Q: What does HSEsol give for Li4SeS4 (#12)?
A: The magnetization M is 0.00 μ_B/atom.

Q: What does r2SCAN give for Re6RhB (P-6m2)?
A: The magnetization M is 0.00 μ_B/atom.